DFT results

| formula | symmetry | method | remark | formation energy referenced to the I4/mmm phases of Rb2CdCl4 and Rb2CdI4 [meV per atom] |
|---|---|---|---|---|
| Rb2CdI2Cl2 | I4/mmm | PET-MAD-S 1.6 (machine-learned potential) | doubtful: the cell and its end members may not have kept one structure | -45.25 |